## 4H-carborundum, complex of Be replacing Si and vanadium replacing Si, lowest-energy structure taken separately for each charge
r²SCAN results
remark: not checked against measurements
relaxation volume at charge -1, Fermi level at the top of the valence band: 1.0 Å^3
Ω_rel for q = -1 with E_F at the conduction-band minimum: 0.6 Å^3
dE_f/dε_∥ ((001) biaxial strain, tension positive, charge state -1, E_F = E_VBM): -41 meV/%
minimum ∂E_form/∂ε over orientations, uniaxial tension along [100] with lateral relaxation, charge state -1, Fermi level at E_v: -34 meV/%
max ∂E_form/∂ε for [100] uniaxial stress, tension positive, maximum taken over orientations, charge state q = -1, ε_F = VBM: -8 meV/%

## unpassivated Si(111) surface in the 2×2 adatom–rest-atom structure, surface Si atom (bonded to 2 Si, and to O of the adsorbate; 0.3 Å above the adsorbate-free surface's top heavy atom) beside reacted MoO2Cl2 (split into ClMoO2 (on Si) and Cl (on Si)), adsorbate coverage of 0.65 per nm²
HSE06 ΔSCF on r2SCAN+rVV10 geometries results
remark: its lab check passed, but had no case like this; the real surface's full reconstruction is left out; other products may be lower; less sure, as electrons probably drifted into a level that the hole pulls down
E_B(Si 2p3/2) (adsorbate-free surface E_vac = 0, calibrated to one experimental line): 104.88 eV
Si 2p3/2 binding energy shift relative to the substrate peak: 0.78 eV

## oxidation of the Si–H bond in SiH(OH)2-H by H2O2 in aqueous solution, oxidation by a one-step mechanism, 1 mol dm⁻³ etchant, 3 explicit water molecules added
ωB97M-V/SMD//B3LYP-D4 results
remark: this method missed its lab check
overall free-energy barrier ΔG‡ (25 °C, largest climb from the reactants or any earlier minimum): 115.8 kJ/mol
log10 k (Eyring, per bond, k in s⁻¹, 25 °C, 1 M etchant): -7.5
base-10 logarithm of the second-order rate constant per bond in L/(mol·s) from the Eyring equation at 25 °C and infinite dilution: -7.5

## amorphous indium gallium zinc oxide with an atomic ratio of In:Ga:Zn = 5:1:6, O atom (neighbours Zn at 1.96 Å (which has 4 O), Zn at 1.98 Å (4 O), Zn at 2.03 Å (4 O), In at 2.20 Å (5 O); 2.44 Å from the defect) at an O vacancy (charge 0; the missing O was bonded to 2 In and 2 Zn; nearest metals In at 1.6 Å, In at 1.9 Å, Zn at 2.3 Å, Zn at 2.7 Å and Zn at 2.9 Å)
LAK with a full core hole on r2SCAN geometries results
remark: such values missed their lab check; a learned potential made the glass
O K-edge onset energy relative to that of the same atom in the defect-free cell: -0.07 eV
centre-of-gravity shift of the O K-edge absorption spectrum with respect to the same atom in the defect-free cell: -0.44 eV

## cubic ZnS (F-43m) with Ga on 3.12% of the Zn sites (8.0×10²⁰ cm⁻³), periodic array of neutral dopants, at the undoped r2SCAN lattice, site symmetry -43m
r²SCAN results
remark: not checked against measurements
avg. NN bond length at the Ga atom: 2.456 Å
deviation of the gallium position from the ideal site: 0.00 Å
net magnetisation per impurity atom: 0.93 μ_B
average distance from the original host atom to its nearest neighbors before substitution: 2.334 Å

## (2×2)-O_fcc/Ir(111) at θ_O = 0.25, Si atom (in C4H11NSi; bonded to H and N, and to O and Ir of the surface) of reacted SiH3(NEt2) (split into C4H11NSi (on Ir and O), OH (with O from the slab, with no bond to the surface) and H (on Ir)), adsorbate coverage of 0.98 per nm²
PBEsol ΔSCF on r2SCAN+rVV10 geometries results
remark: its lab check passed, but had no case like this; other products may be lower
Si 2p3/2 core-level binding energy relative to E_F (calibrated against one experimental peak): 100.19 eV

## O-enriched TiN(001)/monoclinic ZrO2(010)/TiN(001) heterostructure (O excess of 5.5 nm⁻²), Ti atom (bonded to 1 O at 1.83 Å, 4 N at 1.95 to 2.23 Å and 1 F at 2.36 Å; bonded to the added F; in the electrode's outer plane) at F on N's site (in the electrode's outer plane) in a stack
PBEsol ΔSCF on r2SCAN geometries results
remark: atoms' shifts narrowly missed their lab check; one small model of the interface
Fermi-level-referenced Ti 2p3/2 binding energy (calibrated with one measured line): 456.04 eV
Ti 2p core-level shift relative to the mean binding energy inside the defect-free electrode: 0.55 eV
initial-state contribution to the Ti 2p core-level shift relative to the mean line position inside the electrode without the defect: 0.28 eV
Ti 2p BE shift due to core-hole screening, relative to the mean line inside the electrode with the defect absent: 0.27 eV

## gas-phase adduct of GaF3 with CH3CH2OH preceding protonolysis to Ga(CH3CH2O)F2 and HF, singlet spin state
ωB97X-D3(BJ) results
Ga–F distance (bond broken in the reaction): 1.76 Å
Mayer bond order of the Ga–F bond broken in the reaction: 0.97
H–O distance (bond broken in the reaction): 0.97 Å
Mayer bond order of the H–O bond broken in the reaction: 0.94
gallium–oxygen distance for the bond that the reaction forms: 2.01 Å
Mayer bond order of the new Ga–O bond made by the reaction: 0.47